MoCuAl4 (P4/mmm), W substituting for Mo, 1 in 4 by PBEsol+DMFT -> maximum dynamically screened moment of a d shell in the paramagnetic state 0.252 μ_B, max. instantaneous d moment 1.803 μ_B
trigonal Mn$_{2}$Ga$_{2}$S$_{5}$ (#164), neutral point defect Vac$_{S}$ (6-fold site), 36-site supercell by PBEsol+DMFT (remark: not the ground state) -> maximum dynamically screened moment of a d shell in the paramagnetic state 4.763 μ_B, max. instantaneous d moment 4.788 μ_B